Computed values

* densified glassy SiO2, one Ne atom, diffusion bottleneck of a single cell, in an Si8O8 ring, centered 1.85 Å from the closest atom of the guest-free glass, closest contact d(Ne–O) = 2.28 Å: rev-vdW-DF2 on r2SCAN+rVV10 geometries (remark: not checked against measurements; the glass is a bond-switching model) E_a for permeation (highest transition state on the easiest route through the glass vs. the free gas) 1.07 eV, diffusion activation energy E_D (maximum along the most favourable pathway through the glass, measured from the most stable site) 1.17 eV